First-principles data

## InGa5Sb3As3 (Pmm2)
r²SCAN results
atomic volume: 27 Å³ per atom